Computed values

ωB97M-V//ωB97X-D3(BJ) predicts that the gas-phase dissociative ionization e⁻ + SnCp → Sn + Cp⁺ + 2 e⁻ (remark: not checked against measurements; an atom's spin-orbit lowering may be too small) has a thermochemical threshold at 0 K of 10.64 eV.
PBE0-D3(BJ)//ωB97X-D3(BJ) predicts that the gas-phase dissociative electron attachment e⁻ + HfCl2(OEt) → HfCl2 + OEt⁻ (remark: not checked against measurements) has a thermochemical threshold at 0 K of 3.72 eV.